First-principles data

FeNiSi₄ in P4/mmm | LAK | volume: 13 Å³/atom
hcp Pd in P63/mmc, +2% biaxial strain in the (10-10) plane | DFT-PBEsol | lattice constant c: 4.650 Å | density: 11.89 g/cm³ | mean distance to the nearest neighbour: 2.689 Å | shortest distance from Pd to its first shell of neighbours: 2.689 Å | longest distance from Pd to its first shell of neighbours: 2.844 Å | strain normal to the (10-10) plane: -2.195 % [experiment: unstrained Pd (Fm-3m): density 12.02 g/cm³ (at STP)]
Ba₂RuSnO₆ in P4/mmm, (001)-plane biaxial strain: +1% | DFT (r2SCAN) | density of states within about 0.2 eV of the Fermi level: 0.202 states/eV per atom
CaMgF₄ in Cmc2₁ | DFT-PBE | electron effective mass: 0.60 m_e
Ca₂Ag₃Ga₃ in Pm, (010)-plane biaxial strain: +3% | vdW-DF2 | calculated band gap: 0.0 eV
TiYAl₂O₆ in P4/mmm | DFT-PBEsol | density of states within about 0.2 eV of the Fermi level: 0.286 states/eV per atom | spin polarisation near the Fermi level: 99.84 % | largest spin moment on one atom: 0.882 μB
IrNiCu in Fmm2 | DFT (LDA) (remark: doubtful: it includes the strain energy of another functional's geometry) | formation energy: 0.3 eV/atom
PbZnSe₂ in P3m1 | DFT (LDA) (remark: doubtful: the gap is so narrow that the bands may be inverted) | hole mass (harmonic mean over directions): 0.425 m_e